Q: What does DFT-r2SCAN give for substitutional Ga on the Pt site (Ga$_\text{Pt}$) (site 1 of 2) in a sheet of Hf1 Pt2 Se8 Ti1 (on 1 of 4 sublattice sites)?
A: The work function is 5.89 eV.

Task: estimate the r²SCAN+rVV10 result for substitutional Mn on the Fe site (Mn$_\text{Fe}$) in F1 Fe1 O4 S1 (C2/c) (on 1 of 4 sublattice sites) (remark: not the ground state).
Answer: net spin moment of the cell 19 μB and largest spin moment on one atom 4.138 μB

Q: What does DFT-HSE06 give for the neutral Ni vacancy (V$_\text{Ni}$) in Al3 Mg2 Ni1 (P6$_3$/mmc) (calculated in a cell of 36 atoms)?
A: The density of states within about 0.4 eV of the Fermi level is 0.275 states/eV per atom.

Q: What does DFT-r2SCAN give for Ca3 Ga4 P8 Sr3 (C2)?
A: The electron effective mass is 0.43 electron masses.

Task: estimate the HLE16 result for the (0001) facet of Mo3 Rb1 Se3 (P6$_3$/m) (4.5 Å thick film).
Answer: electron affinity 4.87 eV

Task: estimate the BLYP result for substitutional Pd on the Al site (Pd$_\text{Al}$) (next to 6 Al and 6 Co) in Al5 Co2 (P6$_3$/mmc) (on 1 of 20 sublattice sites).
Answer: density of states within about 0.4 eV of the Fermi level 0.383 states/eV per atom

Q: What does BEEF-vdW give for a sheet of Sb2CrS6 (C2/m) (1 layer)?
A: The density of states within about 0.2 eV of the Fermi level is 0.382 states/eV per atom, the spin polarisation near the Fermi level is -33.28 % and the largest spin moment on one atom is 2.638 μB.

Task: estimate the DFT-HSE06 result for the (11$\bar{2}$0) facet of Ge1 O6 Pb1 Te1 (P312) (10.2 Å thick film).
Answer: calculated band gap 4.03 eV

Task: estimate the DFT-HSE06 result for the (10$\bar{1}$0) facet of Al3 As1 Sb2 (P6$_3$mc) (3.7 Å thick film).
Answer: calculated band gap 2.23 eV

Q: What does SevenNet-l3i5 (machine-learned potential) give for Bi1 Ca1 Mg1 P1 Sr1 (Cmc2$_1$)?
A: The shear modulus (Hill average) is 16.76 GPa, the Young's modulus (Hill average) is 42.30 GPa, the highest zone-centre vibration of the computed cell is 279.4 cm⁻¹, the Poisson's ratio (Hill average) is 0.261, the longitudinal speed of sound in a polycrystal is 3.413 km/s and the transverse speed of sound in a polycrystal is 1.940 km/s.

Q: What does DFT-r2SCAN give for the neutral Ge vacancy (V$_\text{Ge}$) in C1 Ge3 Mo5 (P6$_3$/mcm) (relative to the pure elements, supercell of 36 atoms)?
A: The formation energy is 2.35 eV.

Q: What does DFT-r2SCAN give for the (100) facet of Cs1 O4 Os1 Rb1 (I$\bar{4}$) (6.6 Å thick film)?
A: The ionization energy is 3.71 eV.

Q: What does HSE12s give for the (11$\bar{2}$0) facet of Hf1 P2 Sc1 (R$\bar{3}$m) (12.9 Å thick film)?
A: The calculated band gap is 0.00 eV.

Q: What does DFT-r2SCAN give for Ga substituting for Hg in Cu2HgSnS2Te2 (Fmm2) (1 in 4)?
A: The substitution energy is -0.51 eV.

Q: What does DFT-HSE06 give for Ag2Cu2In (R-3m) (remark: doubtful: it includes the strain energy of another functional's geometry)?
A: The formation energy is 0.14 eV per atom.

Q: What does DFT-PBEsol give for Pd3 Se2 Tl2 (R$\bar{3}$m)?
A: The bulk modulus is 66 GPa.